First-principles data

## monoclinic Ta2SnO6 [C2/c], Ta-site Fe, 1 out of 8
r2SCAN results
computed largest energy gap near the Fermi level: 0.359 eV
computed electronic gap between occupied and empty levels: 0.122 eV

## tetragonal SnGeSi4N8 [I-4], neutral Ge interstitial, 28-atom simulation cell
HSE06 results
computed largest energy gap near the Fermi level: 1.235 eV
computed electronic gap between occupied and empty levels: 1.235 eV

## trigonal SrCoAsO6 [P312], neutral Co interstitial, 27-atom simulation cell
HSE06 results
computed largest energy gap near the Fermi level: 2.804 eV
computed electronic gap between occupied and empty levels: 2.804 eV
total spin magnetic moment of the cell: 3 μ_B
maximum spin magnetic moment on a single atom: 0.908 μ_B

## Mg3Ga2GeO8 [Cm], neutral O vacancy (site 8 of 8), 28-atom cell
vdW-DF-cx results
computed largest energy gap near the Fermi level: 0.926 eV
computed electronic gap between occupied and empty levels: 0.603 eV